Computed values

Within r²SCAN, TaGe [#194] (at 4 GPa, started as NiAs type) (remark: doubtful: it includes the strain energy of another functional's geometry) is found to have an enthalpy difference with respect to the zincblende (ZB) structure of -1275 meV per atom.
Within WC, 2H-SiC [#186] (at 10 GPa) is found to have an enthalpy difference with respect to the zincblende (ZB) structure of 4.81 meV per atom.
SnGe [#186] (at 6 GPa) was studied in r²SCAN (remark: doubtful: it includes the strain energy of another functional's geometry), where its enthalpy difference with respect to the zincblende (ZB) structure equals 14.89 meV per atom.
Within Tersoff (force field), wurtzite SiGe [#186] (at 4 GPa) is found to have an enthalpy difference with respect to the zincblende (ZB) structure of 0.000 meV per atom.